Computed values

crystal & symmetry & theory & result & measured \\
\hline
TiNb2Ir9 & P4/mmm & DFT-r2SCAN & titanium 3d occupation number per atom 2.8; E$_{F}$-referenced center of mass of the occupied Ti 3d partial DOS -2.73 eV; niobium 4d occupation number per atom 4.1; E$_{F}$-referenced center of mass of the occupied Nb 4d partial DOS -3.70 eV; iridium 5d occupation number per atom 7.9; E$_{F}$-referenced center of mass of the occupied Ir 5d partial DOS -3.48 eV & - \\
LaScAu$_{4}$ & #123 & DFT-r2SCAN & calculated band gap 0.0 eV & - \\
HfB & Cmcm & DFT-r2SCAN & magnitude of the B quadrupole coupling constant 0.343 MHz; highest ν$_{NQR}$(B) 0.176 MHz & - \\
Ba$_{2}$FePdO$_{6}$ & #225 & r2SCAN+U & bulk modulus B 153 GPa & - \\
PbTe & #63 & r2SCAN+rVV10 shifted to the HSE06 gap & refractive index in the long-wavelength limit 4.38; optical dielectric constant 19.2; refractive index at 589 nm 7.23; long-wavelength refractive-index anisotropy 0.986; birefringence at 589 nm 2.693; photon energy hν at the 1 per micron onset of direct absorption 1.46 eV & PbTe (Fm-3m): electronic permittivity 32; PbTe (rock salt, Fm-3m): refractive index 5.7 (300 K) \\
CaTaAs$_{2}$ & #166 & DFT-r2SCAN & mean imaginary part of the interband dielectric function from 800 to 2500 nm 17 & - \\
Ti$_{5}$TaSn$_{2}$ & #139 & DFT-r2SCAN & fractional change in magnetic moment per fractional change in volume 1.84; bulk modulus 127 GPa & - \\
BaPd$_{4}$Pt & #65 & DFT-r2SCAN & elastic stiffness constant C$_{44}$ 62.2 GPa; elastic stiffness constant C$_{55}$ 51.8 GPa; elastic stiffness constant C$_{66}$ 40.8 GPa & - \\
Ba$_{3}$PdAs$_{4}$ & #71 & r2SCAN+rVV10 & shear elastic modulus 22.9 GPa; Young modulus 59.8 GPa; negative ratio of transverse to axial strain 0.30; mass per unit volume 5.63 g/cm^3; bulk modulus 50.4 GPa; universal anisotropy index A^U 0.37 & - \\
Cs$_{4}$Cd$_{3}$F$_{10}$ & #139 & DFT-r2SCAN & ab-plane effective electron mass 0.46 m₀; c-axis electron effective mass 0.77 m₀ & - \\
Fr$_{2}$Pd$_{3}$NpS$_{6}$ & #69 & r2SCAN+rVV10 & average Bader volume per Fr atom 41.1 Å^3; average Bader volume per Pd atom 19.5 Å^3; average Bader volume per Np atom 18.6 Å^3; average Bader volume per S atom 26.6 Å^3 & - \\
LaPd4CuIn2 & R-3m & DFT-r2SCAN & atomic volume 19 Å³/atom & - \\
Sr$_{2}$InRuO$_{6}$ & #225 & DFT-r2SCAN & ⟨μ$_{spin}$(Ru)⟩ including induced moments 2.92 Bohr magnetons & - \\
RbNa$_{2}$MnI$_{6}$ & #1 & r2SCAN+U+rVV10 & mean Bader charge on rubidium atoms 0.84 e; mean Bader charge on sodium atoms 0.87 e; mean Bader charge on manganese atoms 1.19 e; mean Bader charge on iodine atoms -0.63 e & - \\
Sc$_{4}$FeAu$_{3}$ & #123 & DFT-r2SCAN & worst-axis ρ$_{0λ}$ 17.3 ×10⁻¹⁶ Ω m²; current spin polarization 28 % & - \\
ZnBeTe2 & Pna21 & r2SCAN+rVV10 shifted to the HSE06 gap & refractive index in the long-wavelength limit 2.66; optical dielectric constant 7.10; refractive index at 589 nm 2.85; long-wavelength refractive-index anisotropy 0.037; birefringence at 589 nm 0.049; V-number 12 & - \\
Y2Pd5Au & I4/mmm & DFT-r2SCAN & calculated band gap 0.0 eV & - \\
CaCu$_{2}$Au$_{10}$ & #69 & DFT-r2SCAN & mean imaginary part of the interband dielectric function from 800 to 2500 nm 43 & - \\
La$_{2}$MgGa$_{6}$ & #164 & DFT-r2SCAN & η of the EFG at Ga 0.88; magnitude of the Ga quadrupole coupling constant 23.7 MHz; highest ν$_{NQR}$(Ga) 13.3 MHz & - \\
La$_{2}$ScIn & #139 & DFT-r2SCAN & hyperbolic window width 0.00 eV; mean imaginary part of the interband dielectric function from 800 to 2500 nm 39 & - \\
BaCu$_{6}$Sn$_{2}$ & #123 & DFT-r2SCAN & imaginary part of the interband dielectric function at 3 eV 7.7; imaginary part of the interband dielectric function at 5 eV 5.5 & - \\
Ti$_{3}$SeCl$_{7}$ & #143 & r2SCAN+U+rVV10 & atomic volume 24 Å³/atom & - \\
Cs$_{3}$PmAc$_{2}$Se$_{6}$ & #12 & r2SCAN+rVV10 & d$_{NN}$(Pm–Se) 2.98 Å; d$_{NN}$(Ac–Se) 3.12 Å; d$_{NN}$(Cs–Se) 3.60 Å & - \\
AcAlMoO$_{6}$ & #149 & DFT-HSE06 & calculated band gap 3.5 eV & - \\